Computed values

Crystal; Symmetry; Case; Method; Remark; Result
CaF2-type cobalt disilicide; -; Al replacing Co (Al_Co); RPBE; not checked against measurements; "trace of the relaxation volume tensor 11.1 Å³; strain derivative of the formation energy under tensile biaxial strain in the (001) plane -89 meV/%; strain derivative of the defect formation energy under uniaxial tension along [100] -27 meV/%"
perovskite SrTiO3 with 1 Na for Sr and 1 F for O in 8 formula units; -; lowest arrangement found, stress-free, space group Cm; r2SCAN+rVV10; not checked against measurements; "effective CN of Na atoms 10.8; max. Na displacement from ideal site 0.07 Å; avg. bond distance for Ti 1.942 Å; shortest Ti–ligand distance 1.868 Å; effective CN of Ti atoms 5.8; max. Ti displacement from ideal site 0.14 Å"
gas-phase dissociative ionization e⁻ + PH2(NEtMe) → PH(NEtMe)⁺ + H + 2 e⁻; -; -; B2GP-PLYP-D3(BJ)//ωB97X-D3(BJ); not checked against measurements; E_th (thermochemical, 0 K) 9.56 eV
polar orthorhombic (Pca21) ZrO2 with Al on 3.12% of the cation sites, Sc on 3.12% of the cation sites and compensating vacancies on 1.56% of the O sites; -; stress-free, one quasi-random Zr30AlScO63 cell, uniform polarization reversal with oxygen crossing the cation planes, through Pbcm; HSE06 on r2SCAN+rVV10 geometries; not checked against measurements; energy barrier to polarisation reversal, ΔE_b 147.4 meV per formula unit
monoclinic hafnia; P2_1/c; Sc replacing Hf (Sc_Hf), net spin 1 μB at charge 0 and 0 μB at charge -1; DD-r2SCAN; the same atoms are lower as another defect; "mass-weighted displacement ΔQ between charge states 0 and -1 3.10 amu^½ Å; maximum atomic displacement between charge states 0 and -1 0.16 Å"
α-cristobalite SiO2(101) with 4.9 single silanols per nm²; -; "reaction O-Zr(NMe2)3* + H → O-Zr(NMe2)2(NMeCH2)* + H2 (hydrogen abstraction by a radical; following O-H* + Zr(NMe2)4 → O-Zr(NMe2)3* + HNMe2; the grafted Zr is bonded to one O and one OH of the surface), 1.63 nm² cell"; rev-vdW-DF2//r2SCAN+rVV10; "not checked against measurements; no saddle was found"; overall activation energy, largest rise from any state to a later one, with desorption included 0.10 eV
the aqueous cleavage of the Ge-O bond of GeCl3-OGeH3 (a cluster model of GeO2) by H2O2 (keeping its O-O bond); -; 3 further explicit waters, etchant at 1 mol/L, associative path; ωB97M-V/SMD//B3LYP-D4; this method missed its lab check; "electronic energy of the sixth intermediate relative to the separated reactants (adduct) -39.3 kJ/mol; electronic energy of the seventh transition state relative to the separated reactants (Ge-O breaks) -8.3 kJ/mol; electronic energy ΔE of the product complex referenced to the free reactants -22.9 kJ mol⁻¹"
MeOH adsorbed on Si(100)-(2×1), with one Cl on each dimer atom; -; coverage 0.85 per nm², intact; r2SCAN+rVV10; -; "closest nonbonded contact between adsorbate H and surface Cl 2.79 Å; largest adsorption-induced change in O-H bond length 0.002 Å; largest adsorption-induced change in C-H bond length 0.001 Å; largest adsorption-induced change in C-O bond length 0.000 Å"
amorphous In-Ga-Zn oxide (In:Ga:Zn = 1:1:2); -; "O atom (neighbours Ga at 1.81 Å (which has 3 O), Zn at 1.95 Å (4 O), In at 2.03 Å (5 O); 2.79 Å from the defect) at an O vacancy (charge +1; the missing O was bonded to 2 Ga and 1 Zn; nearest metals Ga at 1.9 Å, Zn at 2.6 Å, Ga at 2.9 Å, Zn at 3.1 Å and Zn at 3.2 Å)"; LAK on r2SCAN geometries; "not checked against measurements; a learned potential made the glass; this form is never the stable one in HSE06"; "¹⁷O isotropic hyperfine coupling constant -51.2 MHz; ¹⁷O hyperfine principal value (smallest in magnitude) -39.9 MHz; oxygen-17 principal hyperfine parameter A of intermediate magnitude -40.4 MHz; ¹⁷O HFC tensor principal value of greatest magnitude -73.3 MHz"
the reaction AlHCl* → AlCl* + H* on Al-terminated γ-TiAl(110); -; -; harmonic transition-state theory on RPBE//rev-vdW-DF2; no saddle was found on the path; "log10 k_fwd (s⁻¹) at 200 °C 12.1; log10 k_fwd (s⁻¹) at 300 °C 12.4; log10 k_fwd (s⁻¹) at 400 °C 12.6; log10(k_rev/s⁻¹) at 300 °C, per site at unit coverages 8.4"
AlH2(acac)* on Al–Ir-terminated IrAl(110); -; acac: acetylacetonate; RPBE//rev-vdW-DF2; "the same calculation in rev-vdW-DF2 missed its lab check on binding energies; a bond is so stretched that an adsorbate may be little more than its pieces"; "harmonic Gibbs free energy of adsorption at 10 Pa and 200 °C -1.41 eV; harmonic Gibbs free energy of adsorption at 10 Pa and 300 °C -1.14 eV; harmonic Gibbs free energy of adsorption at 10 Pa and 400 °C -0.86 eV"
gas-phase ion-pair formation e⁻ + PhNMe2 → C7H8N⁺ (SMILES C[N]c1ccccc1) + CH3⁻ + e⁻; -; parent molecule: N,N-dimethylaniline; r2SCAN-D4//ωB97X-D3(BJ); not checked against measurements; E_th (thermochemical, 0 K) 10.43 eV
gas-phase dissociative ionization e⁻ + isoprene → CH3C(CH2)CHCH + H⁺ + 2 e⁻; -; parent molecule: 2-methyl-1,3-butadiene; r2SCAN-D4//ωB97X-D3(BJ); -; E_th (thermochemical, 0 K) 18.10 eV
rutile stannic oxide; -; Ga–H complex (Ga_Sn–H_i), in its lowest form at each charge; HSEsol; not checked against measurements; "lowest principal value of the force dipole tensor at defect charge q = 0 (positive when it dilates the crystal) -9.3 eV; intermediate eigenvalue of the elastic dipole tensor in charge state 0 (positive for lattice expansion) -6.9 eV; largest principal value of the elastic dipole tensor in charge state 0 (positive for lattice expansion) 4.0 eV"
amorphous multicomponent oxide with In, Ga and Zn cations in a mole ratio of 1:2:1; -; "O atom (bonded to 2 In, 1 Ga and 1 Zn; 2.88 Å from the defect) at an O vacancy holding one H (charge -1; as H on metal; the missing O was bonded to 1 Ga and 3 Zn; nearest metals Zn at 1.7 Å, Zn at 1.8 Å, Zn at 2.3 Å, Ga at 2.8 Å and In at 3.5 Å)"; r2SCAN; "not checked against measurements; a learned potential made the glass; metals trap two of the electrons, and in HSE06 such forms are almost never as stable as charge +1; without the cell's charged background, about 0.2 eV higher per unit of positive charge; with the core hole its sign may differ"; "initial-state O 1s core-level shift (CLS) from the mean O binding energy in the defect-free film -0.28 eV; initial-state O 1s core-level binding energy shift relative to the same atom in the defect-free structure 0.00 eV"
bare Ge(111)-(2×2) surface with adatoms; -; "reaction AsH3(g) → AsH2* + H* (dissociative adsorption; AsH2 goes to the Ge adatom and H to the Ge rest atom) at an adatom and the nearest rest atom (bare Ge and bare Ge), 1.66 nm² cell"; rev-vdW-DF2//r2SCAN+rVV10; not checked against measurements; "binding energy before reaction (negative if bound) -0.26 eV; energy of the product relative to the separated reactants -0.80 eV"